First-principles data

Crystal  Space group  System  Theory  Result
strontium magnesium tungstate  I4/m  (001) facet, top layer Sr2O2, then MgWO4, from the bulk band edges  r2SCAN meta-GGA  conduction band minimum below the vacuum level 1.32 eV
KCa4(BO3)3  Ama2  Ba on K's site  r²SCAN with HSE06 band edges  0–0 transition energy for hole capture starting from charge state 0 5.56 eV; Franck–Condon shift for hole capture at charge 0 0.97 eV; average phonon energy for hole capture in charge state 0 69 meV; S (Huang–Rhys, lower bound) for h⁺ capture at q = 0 14.0; classical barrier for nonradiative hole capture in charge state 0 5.42 eV; emission peak energy for radiative hole capture in charge state 0 4.59 eV
V2Si  Pnma  -  r2SCAN meta-GGA  net spin moment 0.00 Bohr magnetons per atom
ScAlCO  P6_3mc  O vacancy  HSE06 hybrid DFT  (2+/+) double donor level above the valence band 0.25 eV; (2+/+) double donor level below the conduction band 1.93 eV; (+/0) donor level above the valence band 0.73 eV; (+/0) donor level below the conduction band 1.44 eV
TiFe  Pm-3m  (111) facet, top layer half a plane of Fe, then Ti  r2SCAN meta-GGA  vacuum work function 3.71 eV
Zr2Ru3Sb2  R3m  (01-12) surface, ending in half a plane of Ru over 2 Zr, from the bulk band edges  HSE06 hybrid DFT  conduction band minimum below the vacuum level 2.26 eV
Y2AgAu3Al4  P-4m2  (112) facet, top layer AuAl, then Y2AgAuAl2  r2SCAN meta-GGA  vacuum work function 4.14 eV
Ba2CaBi2  Cmc2_1  Bi-site C, position 4a, x/a = 0, y/b = 0.18, z/c = 0.74  r²SCAN+rVV10 with HSE06 band edges  (0/−) acceptor level above the valence band 0.81 eV; (0/−) acceptor level below the conduction band 0.55 eV